r2SCAN on r2SCAN+rVV10 geometries predicts that a surface As atom (bonded to Ga and 2 In, and to Si of the adsorbate; 0.5 Å below the adsorbate-free surface's top heavy atom) beside reacted Si2Cl6 (split into Cl5Si2 (on As) and Cl (on Ga)) on clean In0.5Ga0.5As(110) (adsorbed at an areal density of 0.69/nm²) (remark: the alloy is an ordered stand-in; other products may be lower) has a ground-state Bader charge of As of -0.89 e and a Bader charge on As in the core-hole state, including the charge of the hole of -0.97 e.
DFT-r2SCAN predicts that cleavage fracture on a (100) plane decorated with As_Mo substitutional defects in cubic Mo in Im-3m, #229 (1 As per 4 primitive in-plane unit cells (planar density 2.52 × 10¹⁴ cm⁻²), electrically neutral cell, cleaved between layers initially 1.58 Å apart, As on the relaxed fracture surface) (remark: r2SCAN probably overstates the clean faces' magnetism) has a net Bader charge of arsenic of -0.79 e, a shortest arsenic-molybdenum distance of 2.706 Å and an As height above the topmost host atom of 0.12 Å.
DFT-PBEsol predicts that cleavage through a sheet of As on Fe sites in the (100) plane of Fe in Im-3m (3.22 As per nm² or 1 per 4 primitive cells of the plane, neutral cell, cut between atomic planes 1.39 Å apart, with As on the relaxed surface after cleaving) has a net Bader charge of arsenic of -0.46 e, a shortest arsenic-iron distance of 2.471 Å, an As height above the topmost host atom of 0.14 Å and an atomic magnetic moment of arsenic of 0.06 μB.
DFT-r2SCAN gives Be on Ga's site next to S on As's site in zinc-blende GaAs in F-43m (charge 0, atom: As with 1 Be at 2.30 Å and 3 Ga at 2.44 to 2.46 Å, 2.3 Å from the defect) a ground-state Bader charge of As of -0.92 e and a change in As Bader charge relative to the perfect crystal of -0.25 e.